Sc3SbAs (P4/nmm, No. 129) by PBEsol → calculated density 5.17 g cm⁻³, signed distance to the hull of all other phases (positive above) 125 meV per atom, N(E_F) 0.65 per eV per atom
AlV4Si2As5 (Cmm2, No. 35) by r2SCAN → calculated density 6.19 g cm⁻³, signed distance to the hull of all other phases (positive above) 254 meV per atom, cohesive energy of the solid 4.14 eV atom⁻¹, N(E_F) 0.21 per eV per atom
Zr3KC2S2 (R-3m, No. 166) by r2SCAN → calculated density 4.87 g cm⁻³, signed distance to the hull of all other phases (positive above) 26 meV per atom, cohesive energy of the solid 6.28 eV atom⁻¹, N(E_F) 0.13 per eV per atom
CaLa2Cu2Be4 (Cmmm) by r2SCAN → calculated density 4.57 g cm⁻³, signed distance to the hull of all other phases (positive above) 254 meV per atom, cohesive energy of the solid 3.54 eV atom⁻¹, N(E_F) 0.70 per eV per atom
W4LiSi9P15 (P-3m1, No. 164), nonmagnetic calculation by r2SCAN+rVV10 → calculated density 4.50 g cm⁻³, cohesive energy of the solid 4.83 eV atom⁻¹
TaGaCs2Se4S (C2/m, No. 12) by r2SCAN+rVV10 → calculated density 4.52 g cm⁻³, signed distance to the hull of all other phases (positive above) 124 meV per atom, cohesive energy of the solid 4.07 eV atom⁻¹
Ti2CuO5 (C2/m, No. 12) by r2SCAN+U → calculated density 4.34 g cm⁻³
AgBa3S2 (Cmcm, No. 63) by r2SCAN+rVV10 → calculated density 4.80 g cm⁻³, signed distance to the hull of all other phases (positive above) 32 meV per atom, cohesive energy of the solid 4.35 eV atom⁻¹, N(E_F) 0.49 per eV per atom
WNiB (P-62m) by r2SCAN → calculated density 13.65 g cm⁻³, signed distance to the hull of all other phases (positive above) 108 meV per atom, cohesive energy of the solid 6.55 eV atom⁻¹, N(E_F) 0.58 per eV per atom
calcium carbide (R-3m, No. 166) by r2SCAN+rVV10 → calculated density 2.57 g cm⁻³, signed distance to the hull of all other phases (positive above) 403 meV per atom, cohesive energy of the solid 5.72 eV atom⁻¹, N(E_F) 0.22 per eV per atom; vs experimental value: CaC2 (I4/mmm): density 2.22 g/cm³ (specific gravity)
LiCa3AlAs2S2 (R3m) by r2SCAN+rVV10 → calculated density 3.12 g cm⁻³, signed distance to the hull of all other phases (positive above) 16 meV per atom, cohesive energy of the solid 4.34 eV atom⁻¹
Ti2ZrC3 (P-3m1, No. 164) by r2SCAN+rVV10 → calculated density 5.57 g cm⁻³, signed distance to the hull of all other phases (positive above) 61 meV per atom, cohesive energy of the solid 7.45 eV atom⁻¹, N(E_F) 0.14 per eV per atom
TaCsSe3 (P6_3mc, No. 186) by r2SCAN+rVV10 → calculated density 6.07 g cm⁻³, signed distance to the hull of all other phases (positive above) 5 meV per atom, cohesive energy of the solid 4.62 eV atom⁻¹
Mg2CuP2N5 (Cmc2_1, No. 36) by r2SCAN → calculated density 3.74 g cm⁻³, cohesive energy of the solid 4.59 eV atom⁻¹
magnesium metasilicate post-perovskite by r2SCAN → calculated density 4.10 g cm⁻³, signed distance to the hull of all other phases (positive above) 246 meV per atom, cohesive energy of the solid 5.80 eV atom⁻¹; vs experimental value: MgSiO3 (orthorhombic): density 3.198 g/cm³ (single crystal, 298 K, X-ray density)
NiHf3S6 (C2/m) by r2SCAN → calculated density 6.09 g cm⁻³, signed distance to the hull of all other phases (positive above) 45 meV per atom, cohesive energy of the solid 5.73 eV atom⁻¹